{"compound": "triclinic CdPb5S2Se4", "space_group": "P1", "method": "PBEsol", "lowest optical phonon frequency at Γ (imaginary shown as negative) [1/cm]": 35.53}
{"compound": "monoclinic AlS4W", "space_group": "C2/m", "method": "HSE06", "lowest optical phonon frequency at Γ (imaginary shown as negative) [1/cm]": 83.09}